Calculations on Zn4Co2Lu in I4/mmm, No. 139 with r2SCAN yield an E_form of -0.20 eV/atom.
Calculations on NbZrBaSe5 in P1, No. 1 with r2SCAN yield an E_form of -1.55 eV/atom.
With r2SCAN+U, we obtain for RuTi2O6 in P21/c, No. 14 an E_form of -2.54 eV/atom.
With r2SCAN, we obtain for MnB3 in C2/m, No. 12 an E_form of -0.24 eV/atom.
With r2SCAN+U+rVV10, we obtain for FeSn(SeO3)2 in P63/mmc an E_form of -1.06 eV/atom.
With r2SCAN+rVV10, we obtain for ScCu3O3 in C2221, No. 20 an E_form of -1.67 eV/atom.
With r2SCAN+rVV10, we obtain for ZrAlScSe5 in Pmn21, No. 31 an E_form of -1.48 eV/atom.
Calculations on YLi in P63/mmc, No. 194 with r2SCAN yield an E_form of 0.17 eV/atom.
With r2SCAN, we obtain for CoRhS3 in R-3 an E_form of -0.55 eV/atom.
Calculations on Nb4Ge3 in I222, No. 23 with r2SCAN yield an E_form of -0.49 eV/atom.
With r2SCAN+rVV10, we obtain for ordered NiSe0.5S0.5 in Pmmn, No. 59 an E_form of -0.43 eV/atom.
Calculations on Mo2SnO6 in P21/c, No. 14 with r2SCAN+U+rVV10 yield an E_form of -2.04 eV/atom.
Calculations on FeK4Te3 in P1, No. 1 with HSE06 yield an E_form of -0.98 eV/atom.
With r2SCAN, we obtain for In3AgCu2 in P31m, No. 157 an E_form of -0.03 eV/atom.
Calculations on Mo3N4 in P321, No. 150 with r2SCAN yield an E_form of -0.46 eV/atom.
Calculations on In2GeSe5 in P-1, No. 2 with r2SCAN+rVV10 yield an E_form of -0.47 eV/atom.